- amorphous InGaZnO4, O atom (bonded to 2 In, 1 Ga and 1 Zn; 3.69 Å from the defect) at an O vacancy holding one H (charge +1; as H on metal; the missing O was bonded to 2 In and 1 Ga; nearest metals Ga at 1.8 Å, In at 2.2 Å, In at 3.0 Å, Ga at 3.7 Å and Ga at 3.7 Å): r2SCAN (remark: not checked against measurements; a learned potential made the glass; without the cell's charged background, about 0.2 eV higher per unit of positive charge; with the core hole its sign may differ) O 1s XPS binding energy shift (initial-state approximation) referenced to the mean of all O sites in the defect-free film 0.48 eV, ΔEB(O 1s, initial state) with respect to the same site in the defect-free cell 0.10 eV